| compound | space group | case | method | density of states N(E) averaged over approximately EF ± 0.4 eV [states/eV per atom] |
|---|---|---|---|---|
| TiTaCo6 | P4/mmm, no. 123 | - | LDA | 1.177 |
| HfZrTi4N6 | P-1, no. 2 | neutral N monovacancy (V_N) (next to 6 Ti), 24-atom cell | r2SCAN+D3(BJ)-ATM | 0.394 |